Calculated properties

Compound	Space group	Functional	Energy of mixing from SiC and GeC in the P42/mnm structure [meV/atom]
Si3GeC4	#38	RPA@r2SCAN	8.639